DFT results

Calculations on the (010) surface of Ta3MoAs3P (space group Cm) (6.7 Å film) with PET-MAD-S 1.6 (machine-learned potential) yield a surface energy of 2.38 J/m².
Calculations on a (100)-oriented LaIrSbO surface (space group P4/nmm, #129) (8.4 Å thick layer) with LDA (remark: doubtful: it includes the strain energy of another functional's geometry) yield a surface energy of 1.20 J/m².
Calculations on the (11-20) surface of FrNbF6 (space group R-3) (8.1 Å film) with PBEsol yield a surface energy of 0.07 J/m².
Calculations on a (110)-oriented Pb3SSeTe surface (space group C2/m, #12) (12.4 Å thick layer) with r²SCAN+rVV10 yield a surface energy of 0.40 J/m².
Calculations on a (11-20)-oriented InAlPSb surface (space group P3m1, #156) (6.4 Å thick layer) with vdW-DF2 (remark: doubtful: it includes the strain energy of another functional's geometry) yield a surface energy of 0.52 J/m².
Calculations on a (010)-oriented Ga2AlNAs2 surface (space group Cm, #8) (3.7 Å thick layer) with vdW-DF (remark: doubtful: it includes the strain energy of another functional's geometry) yield a surface energy of 0.44 J/m².
Calculations on a (11-20)-oriented Ti4InGeC2 surface (space group P-6m2, #187) (7.7 Å thick layer) with N12 (remark: doubtful: it includes the strain energy of another functional's geometry) yield a surface energy of 2.41 J/m².
With PBEsol, we obtain for a (111)-oriented Rh3Ga surface (space group Pm-3m, #221) (8.8 Å thick layer) a surface energy of 1.73 J/m².
With HSE06, we obtain for the (110) surface of Pd2GeSi (space group P4mm) (4.8 Å film) (remark: doubtful: it includes the strain energy of another functional's geometry) a surface energy of 0.69 J/m².
Calculations on a (001)-oriented CrP4 surface (space group C2/c, #15) (10.6 Å thick layer) with r2SCAN (remark: doubtful) yield a surface energy of 0.49 J/m².
Calculations on a (10-10)-oriented LaAg3Zn2 surface (space group P63/mmc, #194) (11.8 Å thick layer) with optPBE-vdW (remark: doubtful: it includes the strain energy of another functional's geometry) yield a surface energy of 1.01 J/m².
Calculations on a (010)-oriented Sn2Se3 surface (space group Pnma, #62) (4.0 Å thick layer) with r2SCAN yield a surface energy of 0.13 J/m².